At the DFT-r2SCAN level, Fe4ZnGa11 in P2/m shows a cell volume per atom of 16 Å³ per atom.

At the DFT-r2SCAN level, Na8PbO6 in R-3 shows a theoretical energy gap of 1.9 eV.

According to r2SCAN with spin–orbit coupling, NH4RbBr2 in I4_1/amd has a valence-band spin splitting Δv of 0.00 meV, a spin-splitting parameter α of the valence band of 0.00 eV Å, an energy separation of the spin-split conduction bands of 0.00 meV and a spin-splitting coefficient αCB of 0.00 eV Å.

At the DFT-r2SCAN level, the lanthanum iridium gold germanide La2Ir3AuGe4 in P-4m2 shows an intensity reflection coefficient at 450 nm of 39 %, an intensity reflection coefficient at 550 nm of 43 %, an intensity reflection coefficient at 633 nm of 48 % and an intensity reflection coefficient at 650 nm of 49 %.

According to DFT-r2SCAN, the Hf-Cu-Au compound Hf2CuAu in P4mm has a formation energy of -0.4 eV per atom.

At the r2SCAN+rVV10 level, the cesium potassium tungsten sulfide CsKWS4 in P2_1/m shows an energy offset between the first and second valence bands of 0.00 eV.

According to DFT-r2SCAN, Y4CuGa in C2/c has a D(EF) of 0.76 per eV per atom.

At the r2SCAN+rVV10 level, the lanthanum tin iodide La2SnI2 in P-3m1 shows an electron effective mass of 0.36 m0.

At the DFT-HSE06 level, EuCu3Fe4O12 in Im-3 shows a maximum absolute site-projected moment within Eu spheres of 5.98 μB and a maximum absolute site-projected moment within Fe spheres of 3.98 μB.

At the DFT-HSE06 level, the potassium silver phosphide K3Ag3P2 in R-3m shows a theoretical energy gap of 1.7 eV.

According to r2SCAN+U shifted to the HSE06 gap, TlCrP2O7 in P21/c has a n (λ = 589 nm, E at 37° to a) of 1.80, a refractive index at 589 nm at 53° to the c axis of 1.81 and a refractive index along the b axis at 589 nm of 1.81.

According to DFT-r2SCAN, the Nb-Pd-Au compound Nb5PdAu4 in P4/mmm has a formation energy of -0.2 eV per atom.